## Ca₂Pt₄CuGe₃ (P4̄m2)
DFT-r2SCAN results
DOS near EF (about ±0.4 eV): 0.465 states/eV per atom

## SrAg₈Ga₄ (C2/m), neutral v_Ag (10-fold site), 26 atoms/cell
DFT-PBEsol results
DOS near EF (about ±0.4 eV): 0.325 states/eV per atom

## Ca2MgPt4Si3 (P-4m2)
DFT-HSE06 results
DOS near EF (about ±0.4 eV): 0.395 states/eV per atom

## La₂AgSi₃ (Fmmm)
optB88-vdW results
DOS near EF (about ±0.4 eV): 0.394 states/eV per atom

## Ti₄ZnAl₁₁ (P4mm), substitutional vanadium on the Ti site (site 1 of 4), 25% V substitution
TASK results
DOS near EF (about ±0.4 eV): 0.314 states/eV per atom

## HfZrMoRh (P4mm)
BEEF-vdW results
DOS near EF (about ±0.4 eV): 0.803 states/eV per atom

## δ′-NbN, Sn_Nb, site fraction 1/18
DFT-PBEsol results
DOS near EF (about ±0.4 eV): 0.252 states/eV per atom

## Pd₉CuBi₂ (P4/mmm), In_Pd (site 4 of 4), site fraction 1/18
DFT-r2SCAN results
DOS near EF (about ±0.4 eV): 0.393 states/eV per atom

## Sc₂PBi (P6₃/mmc)
DFT-HSE06 results
DOS near EF (about ±0.4 eV): 0.282 states/eV per atom

## Ag10Au2AlSn3 (P4mm), middle pair
WC results
remark: doubtful
DOS near EF (about ±0.4 eV): 0.283 states/eV per atom

## PtZn₇ (Fm3̄m), Pd_Pt, 25% Pd substitution
r²SCAN+SOC results
DOS near EF (about ±0.4 eV): 0.233 states/eV per atom

## Ag₃Zn₄Al₂ (C2/m)
rev-vdW-DF2 results
DOS near EF (about ±0.4 eV): 0.280 states/eV per atom